DFT-PBE predicts that vanadium tin lead hydride (V2SnPbH2) (Pmm2, #25) has a calculated band gap of 0.00 eV. DFT-PBEsol gives tantalum vanadium sulfide (TaVS5) (Amm2, #38) a density of 4.089 g/cm³, a mean distance to the nearest neighbour of 2.285 Å, a lattice constant a of 4.553 Å, a lattice constant b of 4.641 Å, a lattice constant c of 15.07 Å and a mean distance from the V site to its 6 nearest neighbours of 2.324 Å.